First-principles data

Q: What does r2SCAN-D4/SMD//B3LYP-D4 give for wet-chemical Ge-Si bond oxidation in SiGe (Ge(OH)₃-SiH₃ cluster) by aqueous H₂O₂ containing NH₃ (+3 explicit H2O, [preassociated etchant] = 1 M, stepwise oxidation) (remark: this method missed its lab check; ωB97M-V's barriers for Ge and SiGe are far above those from measured etch rates)?
A: The Gibbs energy barrier at 25 °C (largest rise from the reactants or any minimum reached first) is 32.5 kJ/mol and the log10 of the Eyring rate per bond in s⁻¹ (25 °C, 1 mol/L of preassociated etchant) is 7.1.

Task: estimate the ωB97M-V/C-PCM//B3LYP-D4 result for the aqueous Ga(OH)F(H₂O)-NHGa(OH)₂(H₂O) + HF₂⁻ reaction (Ga–N cleavage, GaN cluster model) (extra explicit H2O: 3, etchant: 1 mol/L, path: alternative to lowest found, mechanism: metal binds incoming group first) (remark: this method missed its lab check; the metal has fewer neighbors than in many solids, so may react far more easily than its film; the metal may hold too few waters; ωB97M-V's barriers on metals are below measured ones; forms with a further bridge, which can be much lower, were left out).
Answer: Gibbs energy barrier at 25 °C (largest rise from the reactants or any minimum reached first) 69.6 kJ/mol